{"formula": "Fe2O3(s)", "sg": "R-3c", "case": "etch reaction 1/2 Fe2O3(s) + 3 HCOOH(g) → Fe(HCOO)3(g) + 1.5 H2O(g)", "xc": "RPBE//r2SCAN+rVV10", "remark": "only r2SCAN+rVV10 has a lab check's verdict; the last uptake includes an O atom's return to its site", "overall reaction energy per atom removed [eV]": 0.45}
{"formula": "amorphous InGaZnO4 with 6.9 OH/nm²", "case": "band of the O-H stretch of hydrogen-bonded OH bonded to Ga and In (the lower in wavenumber of 2 such; one mode per cell) at the reacting site before the step O-H* + O-SiH2(NEt2)* → (O)2SiH2* + HNEt2 (earlier: SiH2(NEt2)2 binds at O-H and loses NEt2 as HNEt2), computational cell 1.2 nm² in area", "xc": "GGA-PBEsol", "remark": "one small patch, and a learned potential made the glass", "mean length of the stretching bonds [Å]": 1.010}
{"formula": "reaction Ni(CH2CHCH2)(Cp)* → Ni(cyclo[CCHCHCHCH])(CH2CHCH2)* + H* on Al/Ni-terminated NiAl(110) precovered with 22.4 Ni per nm²", "case": "slab area 0.94 × 10⁻¹⁴ cm² per cell", "xc": "harmonic transition-state theory on rev-vdW-DF2", "remark": "this method missed its lab check on clean surfaces' barriers; the barrier may be too high, as the path starts above the reactants' lowest state; only an estimate, as no saddle converged; may be too fast, as any rise to the separated fragments isn't counted", "log10 of the reaction probability per collision from the gas (300 °C)": 0.0}
{"formula": "gas-phase oxidative addition Rh(EtCp) + PH3 → RhH(EtCp)(PH2)", "xc": "ωB97M-V//ωB97X-D3(BJ)", "remark": "this method missed its lab check on activation energies", "transition-state enthalpy at 298 K (relative to the separated reactants, triplet path, step 2 of 2) [kJ/mol]": -101.2}
{"formula": "baddeleyite-type HfO2", "case": "Zr(Hf)-O(i), charge -1, spin 1/2, about C1 symmetry, nucleus: O with 2 Hf at 2.04 to 2.14 Å and 1 Zr at 2.06 Å, 2.52 Å from the atom with the most spin", "xc": "DD-PBE0 on HSE06 geometries", "remark": "this charge is never the stable one", "isotropic ¹⁷O hyperfine coupling a [MHz]": -7.51, "axial ¹⁷O hyperfine coupling b (A∥ = a + 2b) [MHz]": -5.71, "quadrupole coupling eQVzz/h of ¹⁷O [MHz]": 0.98, "net spin on the atom (in its Voronoi cell) [electrons]": 0.031}
{"formula": "the aqueous cleavage of the Si-N bond of Si(OH)3-NHSiH3 (a cluster model of silicon nitride) by HF", "case": "1 further explicit water, etchant at 1 mol/L, associative path", "xc": "PBE0-D3(BJ)/SMD//B3LYP-D4", "remark": "this method missed its lab check; ωB97M-V's Si-N barriers are far below those from measured etch rates", "Gibbs energy barrier at 25 °C (largest rise from the reactants or any minimum reached first) [kJ/mol]": 63.7, "log10 of the Eyring rate per bond in s⁻¹ (25 °C, 1 mol/L of etchant)": 1.6}
{"formula": "hydrogen interstitial (H_i) in amorphous In-Ge oxide with In:Ge = 5:1", "case": "electron chemical potential at the CBM, ½H2 as the reservoir", "xc": "HISS", "remark": "a learned potential made the glass; not checked against measurements; some of its traps are shallow in r2SCAN, and may ionise in a larger cell", "standard deviation over sites of the formation energy (charge -1) [eV]": 0.39}
{"formula": "hydroxylated α-cristobalite SiO2(101) (single silanols, 4.9 OH/nm²)", "case": "band of the Si-O stretch of OH bonded to Si (3 modes per cell) at the reacting site after the step O-HfCl3* + N2H4 → O-HfCl2(NHNH2)* + HCl (earlier: HfCl4 binds at O-H and loses Cl as HCl), computational cell 1.6 nm² in area", "xc": "r2SCAN+rVV10", "remark": "the product may have lower forms", "mean length of the stretching bonds [Å]": 1.618, "Cartesian force constant between the bond's two atoms (along the bond) [eV/Å²]": 28.0}
{"formula": "ordered Hf0.5Zr0.5O2", "sg": "Pc, #7", "case": "Y(Hf)-Y(Zr), polar orthorhombic phase, Hf and Zr in alternate (001) planes, charge -1, spin 1/2, about C1 symmetry, nucleus: Zr with 7 O at 1.98 to 2.26 Å, 3.09 Å from the atom with the most spin", "xc": "r2SCAN on HSE06 geometries", "remark": "this charge is never the stable one; the isotropic part is numerically unsure by about 3 MHz; the isotropic part lacks core polarization; in a test radical the isotropic part was over 25% off the all-electron value", "isotropic ⁹¹Zr hyperfine coupling a [MHz]": 2.40}
{"formula": "diamond-cubic Ge", "sg": "Fd-3m", "case": "Co on Ge's site, at the measured lattice, charge -2, spin 3/2, about Td symmetry, nucleus: Co with 4 Ge at 2.35 to 2.36 Å, part of the defect and with the most spin", "xc": "r2SCAN on HSE06 geometries", "net spin on the atom (in its Voronoi cell) [electrons]": 2.128}
{"formula": "wurtzite GaN", "case": "Li(Ga)-H(i), charge +1, spin 1, about Cs symmetry, nucleus: Ga with 4 N at 1.91 to 1.99 Å and 1 Li at 2.59 Å, 1.99 Å from the atom with the most spin, mean of 2 alike", "xc": "PBEsol on HSE06 geometries", "quadrupole coupling eQVzz/h of ⁶⁹Ga [MHz]": 14.0, "net spin on the atom (in its Voronoi cell) [electrons]": 0.001}
{"formula": "H2O* → OH* + H* on Ru(0001) at a DMPD precoverage of 1.3 nm⁻²", "case": "1.59 nm² cell, dmpd: 2,4-dimethylpentadienyl", "xc": "optB88-vdW//rev-vdW-DF2", "remark": "the same calculation in rev-vdW-DF2 missed its lab check on clean surfaces' barriers", "activation barrier from the adsorbed reactant [eV]": 0.70, "reverse activation barrier from the separately adsorbed products [eV]": 1.13}
{"formula": "MgO", "sg": "Fm-3m", "case": "N on O's site, net spin 1 μB at charge 0 and 0 μB at charge -1", "xc": "r²SCAN", "remark": "such energies were too low in their lab check", "vertical emission energy if radiative (electron capture at charge 0) [eV]": 2.68, "vertical photoionization energy (electron release from charge -1) [eV]": 5.09, "vertical emission energy if radiative (hole capture at charge -1) [eV]": 0.60, "vertical photoionization energy (hole release from charge 0) [eV]": 3.02}
{"formula": "hydroxylated (0001) slab of hexagonal La2O3 bearing 10.0 OH per square nanometer of surface", "case": "reaction O-H* + O-AlCl2* → (O)2AlCl* + HCl (later ligand exchange; following O-H* + AlCl3 → O-AlCl2* + HCl; the grafted Al is bonded to one O and one OH of the surface), slab model with a 1.20 nm² lateral cell", "xc": "HSE06-D3(BJ)//r2SCAN+rVV10", "remark": "not checked against measurements; the initial surface has a lower form", "reaction energy (to the separated products) [eV]": 1.59}
{"formula": "SnS-type monolayer of PbSnTe2 (Sn and Te above, Pb and Te below)", "case": "polar distortion along the in-plane diagonal, lattice fully optimized", "xc": "r2SCAN+rVV10", "remark": "not checked against measurements", "energy relative to the polar form [meV per 4-atom cell]": 1.07}
{"formula": "wurtzite AlN", "case": "Li(Al)-S(N), charge 0, spin 1/2, about Cs symmetry, nucleus: N with 4 Al at 1.89 to 1.90 Å, 2.87 Å from the atom with the most spin, mean of 2 alike", "xc": "PBEsol on HSE06 geometries", "isotropic ¹⁴N hyperfine coupling a [MHz]": 2.65, "axial ¹⁴N hyperfine coupling b (A∥ = a + 2b) [MHz]": 3.02, "quadrupole coupling eQVzz/h of ¹⁴N [MHz]": 0.28, "net spin on the atom (in its Voronoi cell) [electrons]": 0.057}
{"formula": "gas-phase dissociative ionization e⁻ + AsMe2(SiMe3) → AsMe(SiMe3) + CH3⁺ + 2 e⁻", "xc": "ωB97M-V//ωB97X-D3(BJ)", "remark": "not checked against measurements", "thermochemical threshold energy at 0 K [eV]": 12.41}
{"formula": "gas-phase formation of WHCl5 and GeH3Cl from WCl6 and GeH4 via ligand exchange", "xc": "transition-state theory with Eckart tunneling on PW6B95-D3(BJ)//ωB97X-D3(BJ)", "remark": "not checked against measurements; part of the path wasn't followed, so the barrier may be higher", "log10 of the rate constant in cm³ molecule⁻¹ s⁻¹ (100 °C, high-pressure limit)": -26.4, "log10 of the rate constant in cm³ molecule⁻¹ s⁻¹ (200 °C, high-pressure limit)": -23.5, "log10 of the rate constant in cm³ molecule⁻¹ s⁻¹ (300 °C, high-pressure limit)": -21.5, "log10 of the rate constant in cm³ molecule⁻¹ s⁻¹ (400 °C, high-pressure limit)": -20.1}
{"formula": "amorphous InGaZnO_x (In/Ga/Zn molar ratio 1/3/6)", "case": "O atom (bonded to 1 Ga and 3 Zn; 2.76 Å from the defect) at interstitial H (charge -1; as H on metal; nearest metals Zn at 1.7 Å, Ga at 1.7 Å, Zn at 2.5 Å, Zn at 2.9 Å and Zn at 3.1 Å)", "xc": "LAK on r2SCAN geometries", "remark": "such values missed their lab check; a learned potential made the glass; usually not the lowest form at this charge", "quadrupole coupling C_Q of ¹⁷O [MHz]": -1.95}
{"formula": "InCl3 + GeH3 → InCl2 + GeH3Cl (abstraction, gas phase)", "xc": "ωB97M-V//ωB97X-D3(BJ)", "Eckart tunneling factor at the highest transition state (100 °C)": 1, "Eckart tunneling factor at the highest transition state (200 °C)": 1, "Eckart tunneling factor at the highest transition state (300 °C)": 1, "Eckart tunneling factor at the highest transition state (400 °C)": 1}
{"formula": "MoSi2", "sg": "I4/mmm, #139", "case": "migration of the F interstitial", "xc": "RPBE on rescaled r2SCAN geometries", "remark": "not checked against measurements", "migration barrier for diffusion in three dimensions (without zero-point energy) [eV]": 0.62, "migration barrier for diffusion in three dimensions (with zero-point energy from r2SCAN) [eV]": 0.61}
{"formula": "wurtzite Al0.67Sc0.33N(0001) film sandwiched between Ti-terminated TiN(111) electrodes under short-circuit conditions", "case": "8 cation planes thick, ordered alloy with zigzag chains of the rarer cation, rock-salt TiN strained to fit the film, abrupt single-domain model, with 1/3 N removed and 1/3 O added for each outermost cation at its top interface, polarized away from the top interface, planes counted from the interface that the polarization points away from", "xc": "r2SCAN+rVV10", "remark": "not checked against measurements; the electrode is strained by up to 5.6%", "out-of-plane polar cation-anion offset in cation plane 2 [Å]": 0.55, "out-of-plane polar cation-anion offset in cation plane 3 [Å]": 0.54, "out-of-plane polar cation-anion offset in cation plane 4 [Å]": 0.55, "out-of-plane polar cation-anion offset in cation plane 5 [Å]": 0.55, "out-of-plane polar cation-anion offset in cation plane 6 [Å]": 0.55, "out-of-plane polar cation-anion offset in cation plane 7 [Å]": 0.54}
{"formula": "zinc blende BP", "sg": "F-43m, #216", "case": "Gd(B) center, best-case growth conditions for incorporation, μ_Gd = -3.63 eV and μ_B = -0.9 eV with the elemental standard states as zero", "xc": "r2SCAN with HSE06 band edges", "remark": "not converged with the cell's size; the defect may not keep this charge in a larger cell; the guest's 4f shell is frozen; not checked against measurements", "formation energy with Fermi level at valence band top (charge -1) [eV]": 11.32}
{"formula": "MIM capacitor of t-phase (P42/nmc) ZrO2 (100) with its Ta-terminated TaN(111) top and bottom electrodes shorted", "case": "single-domain abrupt model, 8 cation planes, clamped to the polar phase's lattice, pseudocubic indices, fourfold axis in-plane along the polar phase's long axis, rock-salt TaN strained to the film", "xc": "PBEsol with a finer k-mesh on r2SCAN+rVV10 geometries", "remark": "not checked against measurements; an electrode reconstructed; an electrode reconstructed in the reference capacitor", "energy relative to the same capacitor with a polar film [meV per formula unit]": 4}
{"formula": "Mg-doped polar orthorhombic (Pca2_1) ZrO2 with Mg on 3.12% of cation sites, compensating vacancies on 1.56% and uncompensated vacancies on 1.56% of the O sites", "case": "at zero stress, one Zr31MgO62 SQS realization, spatially uniform switching, roles of polar and spacer layers exchanged", "xc": "HSE06 on r2SCAN+rVV10 geometries", "remark": "not checked against measurements", "switching barrier [meV per formula unit]": 38.3}
{"formula": "Mo-site-doped 2H-MoS2 (P63/mmc) with an atomic ratio Zr/(Mo + Zr) of 2% (3.7×10²⁰ cm⁻³)", "case": "bulk layered host at its undoped r2SCAN+rVV10 lattice constants, regularly spaced neutral dopants, without spin-orbit effects", "xc": "TASK on r2SCAN+rVV10 geometries", "remark": "not checked against measurements; the band edge that is followed isn't the host's outermost in this method; its carriers just fill a band of the ordered array, and might be free in a random alloy", "calculated change in the band gap on doping (between the host-like band edges) [eV]": -0.077}
{"formula": "antipolar orthorhombic (Pbca) ZrO2 co-doped with 3.12 cat.% Ge and 3.12 cat.% Ti", "case": "zero external stress, random alloy modelled by one Zr30GeTiO64 SQS", "xc": "r²SCAN", "remark": "not checked against measurements", "shortest edge of the pseudocubic cell [Å]": 5.031, "middle edge of the pseudocubic cell [Å]": 5.082, "longest edge of the pseudocubic cell [Å]": 5.244}
{"formula": "fluorine-on-oxygen substitutional defect in Ga2O3 (amorphous)", "xc": "HSE06 (relaxed in HSE06)", "remark": "a learned potential made the glass; not checked against measurements", "standard deviation over sites of the Fermi level, counted upwards from the conduction band minimum, at which the ion takes two electrons and parts into a neutral O vacancy and a distant ion (charge +1) [eV]": 0.22}
{"formula": "amorphous InGaZnO_x (In/Ga/Zn molar ratio 3/2/1)", "case": "Zn atom (bonded to 5 O; 3.06 Å from the defect) at an O vacancy with one H 2.9 Å away (charge -1; as H on metal; the missing O was bonded to 1 In, 1 Ga and 2 Zn; the metals nearest to the vacant site are Ga at 1.7 Å, In at 1.9 Å, Zn at 2.2 Å, Zn at 2.3 Å and In at 3.6 Å)", "xc": "LAK on r2SCAN geometries", "remark": "such values missed their lab check; a learned potential made the glass; it may ionize in a larger cell; metals trap two of the electrons, and in HSE06 such forms are almost never as stable as charge +1", "quadrupole coupling C_Q of ⁶⁷Zn [MHz]": -11.5}
{"formula": "Sb substitutional at the Se site of freestanding single-layer 1T-ZrSe2", "xc": "HSE", "remark": "such values missed their lab check", "transition level above valence band (0/-1) [eV]": 0.62, "transition level below conduction band (0/-1) [eV]": 0.58, "transition level relative to the vacuum level (0/-1) [eV]": -5.55}
{"formula": "O diffusion along the coincidence interface of Cu(111) with N-terminated wurtzite AlN(000-1)", "case": "13:9 supercell match, relative rotation 13.9°, with the strain (-2.2% and -2.2%) applied to AlN", "xc": "RPBE", "remark": "the same calculation in r2SCAN missed its lab check; an idealized interface; some host atoms leave their sites in the lowest form; the cell's two interfaces act on each other across the thin layer", "migration barrier of the interstitial O (along [-101]) [eV]": 0.36, "migration barrier of the interstitial O (along [1-21]) [eV]": 0.36}
{"formula": "Si3H8* → SiH3SiH2SiH2* + H* on Cl-precovered Ni/Si-terminated NiSi(111) (6.9 Cl/nm²)", "case": "slab area 1.16 × 10⁻¹⁴ cm² per cell", "xc": "harmonic transition-state theory on rev-vdW-DF2", "remark": "this method missed its lab check on clean surfaces' barriers; any barrier to entering the layer is left out", "log10 of the reaction probability per collision from the gas (300 °C, if the layer doesn't block it)": -2.9}